Calculated properties

When electrons in Pt(SO4)2 [C2/m] is calculated with r2SCAN+SOC, the highest power factor normalised by the relaxation time at 300 K is 6.7 ×10¹⁰ W/(m K² s), the highest power factor normalised by the relaxation time at 600 K is 11 ×10¹⁰ W/(m K² s) and the highest power factor normalised by the relaxation time at 900 K is 12 ×10¹⁰ W/(m K² s). We ran HSE06+SOC on p-type conduction in Cu2HgS3SeSn [Cm, #8] and found that its maximum power factor per unit relaxation time (PF/τ) for Seebeck magnitudes ≥ 100 μV/K at 300 K is 13 ×10¹⁰ W/(m K² s).